formula & symmetry & system & method & electron effective mass [m_e] \\
\hline
monoclinic ordered Sn$_{0.25}$Si$_{0.75}$O$_{2}$ & #12 & at a pressure of 3 GPa & WC & 0.39 \\